First-principles data

At the r2SCAN meta-GGA level, 4H-SiC (P63mc) doped with magnesium to 1.3×10²¹ cm⁻³ (2.78% of the carbon sites) (periodic array of neutral dopants, site beside 4 Si (quasi-cubic), at the undoped r2SCAN lattice, site symmetry 1) (remark: not checked against measurements; another form is close in energy, and other methods may prefer it) shows a strain along the c axis if the cell were allowed to relax of 0.813 %, a relative change in lattice parameter perpendicular to c at zero stress of 0.447 %, a ratio of linear lattice strain to dopant concentration, ε/N of 4.23 Å³ and a calculated strain-induced band-gap shift (dopant lattice strain only) of -0.018 eV.